Simulation summary

MACE-MPA-0 (machine-learned potential) run on Ag4Sn3Se8 (R-3m), -2.4% biaxial strain in the (11-20) plane finished: strain energy = 1.840 meV per atom, average in-plane stress (tensile positive) = -1.654 GPa